According to DFT-PBE, Zr6NiTe2 (space group P-62m, #189) has a density of states within about 0.4 eV of the Fermi energy of 0.705 states/eV per atom. At the DFT-PBEsol level, Sn3Si5C4Ge4 (space group P3m1, #156) shows a density of states within about 0.4 eV of the Fermi energy of 0.187 states/eV per atom. At the DFT-PBEsol level, GeSi4C (space group P3m1, #156) (ε_biaxial = -2%, strain plane (0001) in the ordered-cell basis) shows a density of states within about 0.4 eV of the Fermi energy of 0.162 states/eV per atom. According to vdW-DF, a neutral vacancy on the Si sublattice (10-fold site) in ZrTa2Si6 (space group C222, #21) (36-atom supercell) has a density of states within about 0.4 eV of the Fermi energy of 0.329 states/eV per atom.